| compound | space group | system | theory | remark | result |
|---|---|---|---|---|---|
| amorphous HfO2 with 6.7 OH per nm² | - | reaction O-H* + HfCl4 → O-HfCl3* + HCl at a full inhibitor layer of hexanethiol (bound by HexSH + OH* → C6H13S* + H2O; 4.2 per nm²), less one molecule per cell,, 1.19 nm² cell, gas at 10 Pa | transition-state theory on optB88-vdW//r2SCAN+rVV10 | not checked against measurements; one patch of a glass that a learned potential made; the separated products may be too high; with estimated vibrations | Arrhenius activation energy for desorption of the gaseous product at 250 °C 0.26 eV; lg(k_des/s⁻¹) for gaseous product desorption, T = 250 °C 11.8 |
| dissociative electron ionisation of isolated Fe(CO) (products: Fe⁺, CO, 2 e⁻) | - | - | ωB97M-V//ωB97X-D3(BJ) | not checked against measurements; a ground state's spin is unsure; the neutral has a lower form | thermodynamic threshold (T = 0 K) 7.97 eV |
| NO adsorbed on F-terminated Si(100)-(2×1) with one F per dimer atom | - | coverage 0.85 per nm², reacted: its N on 2 Si, its O on 1 Si, inserted into a surface bond, and in the surface 2 Si-Si bonds opened | ωB97M-V//r2SCAN+rVV10 | not checked against measurements; other products may be lower | ΔE_ads, reactive, from the gas phase (exothermic < 0) -1.91 eV |
| CH3CH(CH3)NCHCH3/NiSi(111) with mixed Ni/Si termination | - | - | detailed balance with unit sticking on rev-vdW-DF2 | this method missed its lab check on binding energies | lg(k_des/s⁻¹) at T = 200 °C -3.2; lg(k_des/s⁻¹) at T = 300 °C 0.7; lg(k_des/s⁻¹) at T = 400 °C 3.4 |
| InP | F-43m | under (111)[11-2] shear, all other stress components relaxed | r2SCAN | - | smallest indium–phosphorus separation at maximum stress between atoms that were neighbours at zero strain 2.54 Å; length of the longest original In–P bond at the stress maximum 2.63 Å |
| the reaction CHCHCH* → CHCHC* + H* on N/Ti-terminated TiN(100) | - | - | RPBE//rev-vdW-DF2 | - | barrier height from the adsorbed reactant to the transition state 1.49 eV |
| TaSi2 | P6222 | Co_Si center | RPBE on r2SCAN geometries | - | local magnetic moment on Co 0.7 Bohr magnetons |
| the gas-phase oxygen transfer MoO2F2 + CO → MoOF2 + CO2 | - | - | PW6B95-D3(BJ)//ωB97X-D3(BJ) | the same calculation in ωB97M-V missed its lab check on activation energies | enthalpy of activation at 298 K (triplet pathway, from separated reactants) 275.6 kJ/mol |
| (0001) surface of LaF3 | - | reaction La(NMe2)* + F* + HNMe2(g) → La(NMe2)2* + HF(g) at a top La atom (originally bonded to 9 F), 1.33 nm² supercell | r2SCAN+rVV10 | not checked against measurements; a state may be metastable | reaction energy for uptake of the ligand 1.74 eV |
| gaseous ZnF(NH2) | - | name: amidofluorozinc | ωB97M-V//ωB97X-D3(BJ) | - | E(cation//cation) − E(cation//neutral) -0.42 eV |
| ordered Hf0.5Zr0.5O2 | Pc | H_i–Al_Zr center, polar orthorhombic phase, Hf and Zr in alternate (001) planes, charge -2, C1 symmetry, local vibrational mode: the 2nd highest of 3 | RPBE at r2SCAN's lattice | - | ω_harm (96-site cell, 1 k-point) 1150 cm^-1 |
| amorphous Ga-Zn-O with Ga:Zn = 1:1 | - | O atom (bonded to 2 Ga and 2 Zn; to 2 Ga and 1 Zn without the defect; 2.77 Å from the defect) at interstitial H (charge -1; as a hydroxyl; nearest metals Ga at 2.4 Å, Zn at 2.4 Å, Ga at 2.7 Å, Ga at 2.8 Å and Ga at 2.8 Å) | LAK on r2SCAN geometries | such values missed their lab check; a learned potential made the glass; metals trap two of the electrons, and in HSE06 such forms are almost never as stable as charge +1; includes a lasting rearrangement of the glass | ¹⁷O C_Q 2.60 MHz |
| gas-phase reaction Si(CH3)3(N(CH3)2) + Si(OH)(CH3)(OSiH3)2 → Si(CH3)(OSiH3)2(OSi(CH3)3) + HN(CH3)2 | - | second reactant: a molecular model of a silanol beside a methyl; surface modeled: a low-k organosilicate | PBE0-D3(BJ)//ωB97X-D3(BJ) | not checked against measurements; part of the path wasn't followed, so the barrier may be higher | enthalpy of activation at 298 K (singlet pathway, from separated reactants) 23.4 kJ/mol |
| homogeneous gas-phase silylation step MoCl4 + Si2H6 → Mo(SiH3)Cl3 + SiH3Cl | - | - | r2SCAN-D4 on a saddle from the learned potential OrbMol-v2 | not checked against measurements; DFT didn't confirm this saddle | transition-state electronic energy relative to the separated reactants (triplet path) 94.7 kJ/mol |
| Si0.5Ge0.5(100) surface with OH on the Si atom and H on the Ge atom of every dimer, on alternating sides of the dimer row | - | etch step (*Ge)(*GeH)(*Si)Si(OH) + HCl(g) → (*Ge)(*GeH)SiCl(OH) + *SiH (HCl breaking the Si-Si back bond), Si site with initial bond lengths Si–O 1.66 Å, Si–Si 2.36 Å, Si–Ge 2.40 and 2.47 Å, cleavage of the 2.36 Å bond, 1.22 nm² surface cell | r2SCAN+rVV10 | one random arrangement of the alloy | Si-Cl distance at the transition state (a bond that the reaction forms) 3.00 Å; Si-H distance at the transition state (a bond that the reaction forms) 1.84 Å; chlorine–hydrogen separation in the transition state for the bond that breaks 1.83 Å; TS bond distance of the Si–Si bond cleaved in the reaction 2.62 Å; lower limit on the imaginary-mode frequency νi at the saddle point 770 cm^-1 |
| cubic diamond (C) | - | O_C–Mg_C center, Cs-symmetric defect, net charge -1 | PBEsol at r2SCAN's lattice | - | interatomic distance d_O–C from the defect O, averaged over 2 adjacent C atoms 1.426 Å |
| gas-phase dissociative electron attachment e⁻ + AlCl2(OSiMe3) → AlCl(OSiMe3)⁻ + Cl | - | - | r2SCAN-D4//ωB97X-D3(BJ) | not checked against measurements | thermodynamic threshold (T = 0 K) 3.12 eV |
| solid In(tBu)3 | - | molecular crystal in the P21/c structure, primitive cell of 4 formula units | rev-vdW-DF2 | - | D_calc 1.377 g cm⁻³; unique-axis lattice constant 9.263 Å |
| [Ga(C10H12N2O8)]− in water | - | distorted octahedral, singlet, ligand bound by 2 amine N and 4 carboxyl O; ligand, in any protonation state: ethylenediaminetetraacetate | ωB97M-V/SMD//B3LYP-D4 with no outer waters | - | IAO net charge q(Ga) 1.21 e; intrinsic atomic orbital charge on the ethylenediaminetetraacetate ligand -2.22 e |
| amorphous phase of InGaZnO4 (270 K/ps quench) | - | O atom (bonded to 2 In and 1 Ga; to 2 In, 1 Ga and 1 Zn without the defect; 3.29 Å from the defect) at an O vacancy (charge 0; the missing O was bonded to 1 In, 1 Ga and 1 Zn; nearest metals Zn at 1.3 Å, Ga at 2.0 Å, In at 2.4 Å, Ga at 3.2 Å and Ga at 3.5 Å) | r2SCAN | such values missed their lab check; a learned potential made the glass | ¹⁷O C_Q -3.41 MHz; EFG asymmetry parameter η 0.58 |
| HfCp(NMe2)3 adsorbed on hydroxylated hexagonal La2O3(0001), with 10.0 OH per nm² | - | coverage 0.83 per nm², intact | r2SCAN+rVV10 | one of several forms of this termination; the surface is metastable, as it has a lower form | shortest Hf-O bond length between adsorbate and surface 2.33 Å; shortest hydrogen bond donated by surface O-H groups, H···N distance 1.86 Å; maximum change in Hf–N bond length upon adsorption 0.095 Å; maximum change in Hf–C bond length upon adsorption 0.082 Å; maximum change in C–N bond length upon adsorption -0.011 Å |
| MoCp(CO)(NO) adsorbed on Mo(111) | - | - | r2SCAN+rVV10//rev-vdW-DF2 | the same calculation in rev-vdW-DF2 missed its lab check | formation energy with Mo(s), CH4(g), H2O(g), NH3(g) and H2(g) as reference species 6.11 eV |
| Al2O3 film on the As-terminated In0.5Ga0.5As(001) substrate | - | As atom (bonded to 1 Al at 2.42 Å, 1 As at 2.52 Å, 1 Ga at 2.64 Å and 1 In at 2.66 Å; 1.3 Å into the In0.5Ga0.5As from the interface) in a stack | HSE06 ΔSCF | atoms' shifts narrowly missed their lab check; one small model of the interface; the alloy is an ordered stand-in | ΔBE(As 3d) vs. the In0.5Ga0.5As interior mean 0.08 eV |
| Zn-doped zincblende AlN (18.8% cation substitution) with charge-compensating vacancies on 6.25% of the N sites | - | zero external stress, random alloy modelled by one Al39Zn9N45 SQS | r2SCAN+rVV10 | not checked against measurements | a-axis lattice constant 4.429 Å |